Calculated properties

* NiTiTe3 in R-3: r2SCAN meta-GGA volume 24.5 Å^3/atom
* ZnCdGe2As4 in I-4: HSE06 hybrid DFT E_f -0.17 eV/atom
* Mo6HfS8 in P1: r2SCAN meta-GGA volume 18.4 Å^3/atom
* HgCu2SiTe3S in Cm: r2SCAN+rVV10 E_f -0.20 eV/atom
* VTlCl6 (133) surface in C2/c: r2SCAN+rVV10 E_surf 0.20 J/m^2
* Tm3S4 in Cmmm: r2SCAN+rVV10 modulus of rigidity 52 GPa, modulus of elasticity in tension 128 GPa
* LiBO2 in C2/m, gap: HSE06, wavelength: 589, thickness: 500: r2SCAN with independent particles and HSE06's gap difference in optical absorption threshold between polarizations 0.59 eV, linear absorption coefficient at a wavelength of 589 nm 0.00 per μm, maximum theoretical power conversion efficiency (PCE) of a solar absorber layer 500 nm thick 0.0 %, ion-clamped dielectric constant within the independent-particle approximation (IPA) 2.57, ν_d 67.2
* Ta4C3SCl in P3m1: r2SCAN meta-GGA volumetric mass density 10.91 g/cm³, cohesion energy 7.44 eV/atom, DOS at the Fermi level 0.233 per eV per atom
* Cr2BiGdO6 in Pmn21: r2SCAN meta-GGA modulus of rigidity 93 GPa, modulus of elasticity in tension 242 GPa
* ZnIn8Pb2 in P4/mmm: r2SCAN meta-GGA net spin moment 0.00 μB per atom
* Ti4La4BaO15 in P3c1: r2SCAN meta-GGA volume 12.7 Å^3/atom
* CuBaO2 in Cmcm: r2SCAN+U with independent particles and r2SCAN+U's gap ion-clamped dielectric constant within the independent-particle approximation (IPA) 4.79, linear absorption coefficient at a wavelength of 589 nm 12.85 per μm, maximum theoretical power conversion efficiency (PCE) of a solar absorber layer 50 nm thick 8.7 %
* TiCrSbO6 in P2/c: r2SCAN+U net spin moment 0.00 μB per atom
* Zr6BeCl12 in R-3: HSE06 hybrid DFT HSE06 maximum zone-center phonon frequency without the non-analytical term correction 720 cm^-1, HSE06 differential Raman cross section per unit volume of the most intense peak above 50 cm⁻¹ 1983.9 10⁻⁹ per cm and steradian, HSE06 differential Raman cross section per unit volume summed over all non-LO lines above 50 cm⁻¹ 5921.8 10⁻⁹ per cm and steradian, HSE06 area fraction of the strongest peak in the Raman spectrum 34 %, wavenumber of the most intense Raman band calculated with HSE06 215 cm^-1
* Sn2Sb in R-3m: r2SCAN meta-GGA volume 34.5 Å^3/atom
* Ag in C2/m: r2SCAN meta-GGA net spin moment 0.00 μB per atom
* DySb3Se6 in P21/m: r2SCAN+rVV10 volume 26.9 Å^3/atom
* NbTa2B2 in Cmmm: r2SCAN meta-GGA E_f -0.68 eV/atom
* SnMg2GeSb4 in I-4: HSE06 hybrid DFT calculated smallest direct gap 0.96 eV, volumetric mass density 4.58 g/cm³, energy relative to the most stable decomposition products 40 meV/atom
* GaBe8Co in R3m: DFT (PBEsol) net spin moment 0.00 μB per atom
* MgTi2Ta2N6 in C2/m: r2SCAN meta-GGA E_f -1.46 eV/atom
* AuNa (331) surface in Fm-3m: r2SCAN meta-GGA work function Φ 2.56 eV
* Ni3Rh8 in C2/m: r2SCAN meta-GGA modulus of rigidity 127 GPa, modulus of elasticity in tension 325 GPa
* Au4Pd5Sm in P4/m: phonons alone in r2SCAN, at 300 K electronic mean free path ℓ at room temperature calculated with r²SCAN 24.2 nm